First-principles data

Within HISS, the vacancy-La pair (V(O)–La(Hf)) in m-HfO2 (O sublattice position coordinated by 3 Hf atoms, mean separation 2.08 Å, total spin magnetization 1 μB (charge state 0), 0 μB (charge state -1)) (remark: the host also self-traps holes; such values missed their lab check) is found to have a FWHM at 0 K of the luminescence from hole capture by a centre of charge -1 of 0.49 eV.